First-principles data

r²SCAN gives orthorhombic KTlAu2I4 (I222, No. 23) (-2.4% biaxial strain parallel to (010)) a directional harmonic mean hole mass ⟨1/mh*⟩⁻¹ of 3.015 m_0, a strain energy Es of 2.404 meV per atom and an average in-plane stress (tensile positive) of -0.405 GPa.
HSE06 predicts that Nb16CuPt (Cmmm) has a density of states within about 0.4 eV of the Fermi energy of 0.760 states/eV per atom.